Task: estimate the r2SCAN+rVV10 result for K2AgPuCl8 (space group P2/m).
Answer: magnetisation μ0M 0.097 T

Q: What does r2SCAN+rVV10 shifted to the HSE06 gap give for (NO2)RuF6 (space group No. 65)?
A: The index of refraction for a-polarized light (589 nm) is 1.93, the refractive index nb at 589 nm is 1.66 and the index of refraction along c at a wavelength of 589 nm is 1.69.

Task: estimate the DFT-HSE06 result for NaOH·4H2O (space group No. 5).
Answer: calculated bandgap energy 6.47 eV

Task: estimate the DFT-r2SCAN result for Fe5CoAl6 (space group P2/m).
Answer: mean atomic volume 12.3 A^3/atom

Task: estimate the DFT-HSE06 result for Al2Si2O7 (space group No. 12).
Answer: calculated bandgap energy 7.30 eV

Task: estimate the r2SCAN+U result for KWO(P2O7) (space group P21/c).
Answer: magnitude of ms(W) with SOC 0.34 Bohr magnetons and net μ_spin (SOC) 0.98 μB per formula unit

Task: estimate the DFT-r2SCAN result for NaCaP3O9 (space group No. 2).
Answer: formation energy -2.62 eV atom⁻¹

Q: What does DFT-r2SCAN give for KTlAs2O7 (space group No. 1)?
A: The calculated minimum direct band gap with spin-orbit coupling is 2.76 eV.

Task: estimate the DFT-r2SCAN result for Mg2PtAl3 (space group No. 194).
Answer: real relative permittivity (n² − k²) at 633 nm 0.70 and imaginary part of the dielectric function at 633 nm 31

Task: estimate the DFT-HSE06 result for AgIrF5 (space group C2/c).
Answer: calculated bandgap energy 2.02 eV

Task: estimate the DFT-r2SCAN result for ScCu3 (space group No. 166).
Answer: ħω_p 4.27 eV, rms Fermi velocity ⟨v_F²⟩^(1/2) 3.84 ×10⁵ m/s, electrical resistivity times electron MFP 11.3 ×10⁻¹⁶ Ω m², min. plasma freq. 4.06 eV, largest principal plasma frequency 4.66 eV and product of resistivity and electron mean free path along the most favourable axis 10.1 ×10⁻¹⁶ Ω m²

Q: What does DFT-r2SCAN give for Pd8GaBi2 (space group No. 12)?
A: The real relative permittivity (n² − k²) at 633 nm is -7.5 and the imaginary part of the dielectric function at 633 nm is 19.